crystal & symmetry & system & functional & remark & result & measured \\
\hline
VMnZn$_6$ & P4/mmm & -2.4% (001) biaxial strain & PBEsol & doubtful & V/N 13 A^3/atom & - \\
InS & P$\bar{6}$m2 & - & GW (G0W0 from PBE) & - & calculated E$_{gap}$ 1.4 eV & InS (β, orthorhombic, Pnnm): band gap 2.07 eV (indirect) \\